{"formula": "tetragonal Ba11Ir4O24", "sg": "I4_1/a, #88", "xc": "r2SCAN", "formation enthalpy [eV per atom]": -2.2}
{"formula": "monoclinic NiMoO4", "sg": "P2/c, #13", "xc": "r²SCAN+U+rVV10", "formation enthalpy [eV per atom]": -1.7, "experimental value": "NiMoO4 (C2/m): formation enthalpy = -1.816 eV/atom (298 K)"}
{"formula": "orthorhombic ZnPd3F8", "sg": "Cmmm, #65", "xc": "r²SCAN+rVV10", "formation enthalpy [eV per atom]": -1.7}
{"formula": "orthorhombic LiCa2YSeS3", "sg": "Pnma, #62", "xc": "r2SCAN", "formation enthalpy [eV per atom]": -2.2}
{"formula": "trigonal Pd2Tl2In", "sg": "P-3m1, #164", "xc": "r2SCAN", "formation enthalpy [eV per atom]": -0.3}
{"formula": "tetragonal Li5Tl4Ag4Zn2In5S20", "sg": "I-4, #82", "xc": "r²SCAN+rVV10", "formation enthalpy [eV per atom]": -0.7}
{"formula": "(NH4)3RbSn4Cl12", "sg": "P1", "xc": "r2SCAN", "formation enthalpy [eV per atom]": -1.0}
{"formula": "trigonal Ni10Cu8O", "sg": "P-3m1, #164", "xc": "r2SCAN", "formation enthalpy [eV per atom]": 0.0}
{"formula": "tetragonal W2Al", "sg": "P4/nmm, #129", "xc": "r2SCAN", "formation enthalpy [eV per atom]": -0.1}
{"formula": "orthorhombic NbV7F16", "sg": "Immm, #71", "xc": "r²SCAN+U", "formation enthalpy [eV per atom]": -2.9}
{"formula": "ScNbFe3Ni", "sg": "R3m", "xc": "r2SCAN", "formation enthalpy [eV per atom]": -0.1}
{"formula": "orthorhombic TlAuS2", "sg": "Cmcm, #63", "xc": "HSE06", "formation enthalpy [eV per atom]": -0.2}
{"formula": "hexagonal V2CN", "sg": "P6_3/mmc, #194", "xc": "r2SCAN", "formation enthalpy [eV per atom]": -0.9}
{"formula": "tetragonal RbAuO", "sg": "I4/mmm, #139", "xc": "r2SCAN", "formation enthalpy [eV per atom]": -0.9}
{"formula": "ScW2B3", "sg": "Cmcm", "xc": "r2SCAN", "formation enthalpy [eV per atom]": -0.5}
{"formula": "tetragonal CuGa5Se4", "sg": "I-4, #82", "xc": "r²SCAN+rVV10", "formation enthalpy [eV per atom]": -0.3}
{"formula": "hexagonal GaTaTe2", "sg": "P-6m2, #187", "xc": "r2SCAN", "formation enthalpy [eV per atom]": -0.1}
{"formula": "orthorhombic ZrRh2Pd2", "sg": "Cmmm, #65", "xc": "r2SCAN", "formation enthalpy [eV per atom]": -0.6}
{"formula": "tetragonal SrLa2Co2ThO8", "sg": "P4/nbm, #125", "xc": "HSE06", "formation enthalpy [eV per atom]": -2.9}
{"formula": "La5N4H", "sg": "C2/m", "xc": "r2SCAN", "formation enthalpy [eV per atom]": -1.4}
{"formula": "orthorhombic SrGeOSe2", "sg": "P2_12_12_1, #19", "xc": "r²SCAN+rVV10", "formation enthalpy [eV per atom]": -1.7}
{"formula": "orthorhombic NaNpO3", "sg": "Pnma, #62", "xc": "r2SCAN", "formation enthalpy [eV per atom]": -2.9}
{"formula": "BaZrBi", "sg": "I4/mmm", "xc": "r²SCAN+rVV10", "formation enthalpy [eV per atom]": -0.6}
{"formula": "hexagonal UTaC2", "sg": "P6_3/mmc, #194", "xc": "r2SCAN", "formation enthalpy [eV per atom]": -0.6}
{"formula": "triclinic ordered Hf0.25Zr0.75O2", "sg": "P1, #1", "xc": "r2SCAN", "formation enthalpy [eV per atom]": -3.7}
{"formula": "orthorhombic Cu2SiS3", "sg": "Cmc2_1, #36", "xc": "r²SCAN+rVV10", "formation enthalpy [eV per atom]": -0.6}
{"formula": "triclinic YBiSc2(BO3)4", "sg": "P1, #1", "xc": "r2SCAN", "formation enthalpy [eV per atom]": -3.0}
{"formula": "hexagonal LaCu9Cd2", "sg": "P6_3/mmc, #194", "xc": "r2SCAN", "formation enthalpy [eV per atom]": -0.1}
{"formula": "tetragonal Ba3TiO5", "sg": "P4/ncc, #130", "xc": "r²SCAN+U", "formation enthalpy [eV per atom]": -3.2}
{"formula": "ZrBeSi", "sg": "P63/mmc", "xc": "r2SCAN", "formation enthalpy [eV per atom]": -0.8}
{"formula": "tetragonal CuAl3P2Se2", "sg": "P-4m2, #115", "xc": "r²SCAN+rVV10", "formation enthalpy [eV per atom]": -0.7}
{"formula": "tetragonal V8Ru3Pd", "sg": "P4/mmm, #123", "xc": "r2SCAN", "formation enthalpy [eV per atom]": -0.3}